Calculated properties

Within DFT (r2SCAN), Fe at the bcc Mo Σ9 (114)[1-10] symmetric tilt GB (Mo-site substitution, d = 1.3 Å from the GB plane, GB area per solute 0.84 nm²) (remark: this method missed its lab check) is found to have an impurity segregation energy with respect to the substitutional position in bulk Mo (negative = attractive) of -0.30 eV.